Simulation summary

S substituting for Cu at the (101)[010] symmetric tilt grain boundary in θ-CuAl2, substituting for Cu 1.7 Å from the boundary plane, one solute atom per 0.92 nm²; DFT-r2SCAN (remark: not checked against measurements; a lower structure of the clean boundary exists; the solute relaxes over 1 Å off that site); ΔE<sub>seg</sub> from a substitutional site in bulk CuAl<sub>2</sub> (negative = attractive) -0.55 eV